Task: estimate the transition-state theory on rev-vdW-DF2//r2SCAN+rVV10 result for MoCl5 adsorbed on a full inhibitor layer of FC6H4NH2 (bound by FC6H4NH2 → C6H5NF* + ½ H2; 2.6 per nm²) on clean (110) surface of molybdenum (1.54 nm² periodic slab model) (remark: not checked against measurements; the adsorbed precursor is ionized, so this holds only at about one per cell; with estimated vibrations).
Answer: Arrhenius activation energy Ea,des for desorption of the intact molecule, T = 400 °C 1.37 eV, log10[k_des,mol (s⁻¹)] at 250 °C 3.7, log10[k_des,mol (s⁻¹)] at 400 °C 6.6 and log10[k_des,mol (s⁻¹)] at 550 °C 8.5